Calculations on the (100) Sc$_3$CuS surface [No. 63] (outermost layer Sc$_3$CuS, subsurface Sc$_3$CuS) with DFT (r2SCAN) yield a work function of 3.19 eV.

With DFT (r2SCAN), we obtain for the (001) Y$_2$Sc$_4$Al$_3$C$_3$ surface [No. 15] (outermost layer 3 Al, subsurface Y) a work function of 4.61 eV.

With r²SCAN+rVV10, we obtain for the (103) surface of Ca2Sb [I4/mmm] (ending in Ca over Sb) a work function of 2.35 eV.

Calculations on the (101) LaIrSiN surface [No. 129] (outermost layer La, subsurface Ir) with DFT (r2SCAN) yield a work function of 2.47 eV.

With DFT (r2SCAN), we obtain for the (210) surface of cubic SrRuO3 [Pm-3m] (ending in O (out of RuO2) over SrO) a work function of 4.92 eV. Experiment gives SrRuO3 (perovskite, Pnma) a work function of 5.2 eV.

With DFT (r2SCAN), we obtain for the (101) TiFePt$_2$ surface [No. 139] (outermost layer Ti, subsurface Pt) a work function of 3.52 eV.

Calculations on the (111) ScHfCoIr surface [No. 216] (outermost layer a half-occupied layer of Co, subsurface Sc) with DFT (r2SCAN) yield a work function of 3.23 eV.

With r²SCAN+rVV10, we obtain for the (112) stannite Cu$_2$HgGeTe$_4$ surface [No. 121] (outermost layer Cu$_2$HgGe, subsurface Te) a work function of 4.49 eV.

Calculations on the (021) SrFe$_2$OS$_2$ surface [No. 59] (outermost layer S, subsurface FeO, S and Fe) with DFT (r2SCAN) yield a work function of 3.90 eV.

With DFT (r2SCAN), we obtain for the (001) Ta$_3$VO$_8$ surface [No. 8] (outermost layer O, subsurface O and TaO) a work function of 2.18 eV.

Calculations on the (110) Sc$_5$Te$_2$ surface [No. 63] (outermost layer Sc, subsurface Sc, Sc and Sc) with DFT (r2SCAN) yield a work function of 3.17 eV.

With DFT (r2SCAN), we obtain for the (101) surface of Y2Rh3Ge5 [Ibam] (ending in Rh over Ge) a work function of 4.23 eV.

With DFT (r2SCAN), we obtain for the (101) orthorhombic Y$_3$Ge$_5$ surface (outermost layer 2 Ge, subsurface Y) a work function of 3.76 eV.

With DFT (r2SCAN), we obtain for the (111) eta-W$_3$Fe$_3$N surface (outermost layer 3 W, subsurface FeN$_3$) a work function of 4.16 eV.

Calculations on the (110) Pd$_3$Bi$_2$S$_2$ surface [No. 199] (outermost layer a half-occupied layer of Pd, subsurface S) with DFT (r2SCAN) yield a work function of 4.65 eV.

With DFT (r2SCAN), we obtain for the (110) NbRhPt$_4$ surface [No. 65] (outermost layer a half-occupied layer of Rh, subsurface Pt) a work function of 5.00 eV.

With DFT (r2SCAN), we obtain for the (001) Ta$_4$MoFe surface [No. 123] (outermost layer Ta, subsurface Mo) a work function of 4.06 eV.

With DFT (r2SCAN), we obtain for the (001) Rh$_2$Al$_9$ surface [No. 14] (outermost layer a half-occupied layer of Rh, subsurface 2 Al) a work function of 4.34 eV.

With DFT (r2SCAN), we obtain for the (0001) Ta$_6$C$_3$N surface [No. 146] (outermost layer a half-occupied layer of C, subsurface N) a work function of 5.14 eV.

Calculations on the (110) thiospinel CuIr$_2$S$_4$ surface (outermost layer S, subsurface Ir) with DFT (r2SCAN) yield a work function of 5.21 eV.

With DFT (r2SCAN), we obtain for the (10-11) surface of Rh6Sn4B [P63/mmc] (ending in Rh3Sn2 over Sn) a work function of 4.41 eV.

Calculations on the (111) D03 Fe$_3$Ge surface (outermost layer Ge, subsurface Fe) with DFT (r2SCAN) yield a work function of 4.95 eV.

Calculations on the (0001) chromium germanium carbide MAX phase surface [No. 194] (outermost layer Cr, subsurface C) with DFT (r2SCAN) yield a work function of 4.24 eV.

Calculations on the (21-30) Zr$_6$FeTe$_2$ surface [No. 189] (outermost layer Zr, subsurface Te, 2 Zr and Fe) with DFT (r2SCAN) yield a work function of 3.20 eV.

Calculations on the (104) surface of Ca4Mg3Ag [P4/mmm] (ending in Ca4Mg3Ag over Ca4Mg3Ag) with DFT (r2SCAN) yield a work function of 3.16 eV.

Calculations on the (010) YPd$_2$Ge surface [No. 62] (outermost layer a half-occupied layer of Pd, subsurface Pd) with DFT (r2SCAN) yield a work function of 4.16 eV.

With DFT (r2SCAN), we obtain for the (101) surface of BaNb7O9 [P4/mmm] (ending in 2 O over Nb2O2) a work function of 3.77 eV.

With DFT (r2SCAN), we obtain for the (10-11) AlB2-type ytterbium diboride surface (outermost layer B, subsurface Yb) a work function of 2.98 eV.

With DFT (r2SCAN), we obtain for the (111) CsCl-type IrGa surface [No. 221] (outermost layer Ga, subsurface Ir) a work function of 4.85 eV.

Calculations on the (10-11) MgNi$_6$Si$_6$ surface [No. 191] (outermost layer Mg, subsurface Si) with DFT (r2SCAN) yield a work function of 3.92 eV.

Calculations on the (131) surface of PrCuGe2 [Cmcm] (ending in Cu over Ge) with DFT (r2SCAN) yield a work function of 3.94 eV.

Calculations on the (111) LaOs$_2$B$_2$ surface [No. 70] (outermost layer La, subsurface B) with DFT (r2SCAN) yield a work function of 2.97 eV.